Computed values

Crystal & Symmetry & Functional & Result \\
\hline
VWCS & R3m & DFT (r2SCAN) & formation energy from the elements -0.4 eV atom⁻¹ \\
ordered Al0.25Ga0.75P & P-43m & PET-OMAD-S (machine-learned potential) & V/N 20 Å³/atom \\